DFT results

crystal	symmetry	case	method	remark	result
NbHf2TiO8	P1	neutral V_Hf center (site 1 of 2), relative to the pure elements, supercell of 36 atoms	hybrid DFT (HSE06)	doubtful: it includes the strain energy of another functional's geometry	defect formation enthalpy ΔH_f 7.1 eV
AgPtLa2Mg4	Amm2	-	DFT (PBEsol)	-	K_0 57 GPa
SrCaCo4Ga3B	C2	-	AM05	doubtful: it includes the strain energy of another functional's geometry	formation energy from the elements -0.2 eV per atom
SnGeS2Se2	P3m1	Sb_Se center (next to 3 Ge), site fraction 1/8	r2SCAN+D3(BJ)	-	cell length a 3.620 Å; lattice constant c 12.34 Å; mean distance between the dopant and its 3 nearest neighbours 2.781 Å; relative change in volume per atom 1.700 %
Ru5Rh	P-6m2	(11-20) surface, 5.4 Å film	DFT (r2SCAN)	-	average distance from each atom to its closest neighbor 2.513 Å; separation of the film's two opposite outermost atomic planes 3.960 Å; separation of the closest pair of atoms 2.468 Å
InNi2CoSb	P-6m2	(11-20) face, 4.1 Å thick film	DFT (r2SCAN)	-	vacuum work function 4.4 eV
AlZr5HfSb2	Amm2	-	DFT (PBEsol)	-	DOS near E_F (about ±0.4 eV) 0.490 states/eV per atom
CuInSTe	Cc	(010) surface, 12.4 Å film	WC	doubtful: it includes the strain energy of another functional's geometry	E_surf 0.4 J m-2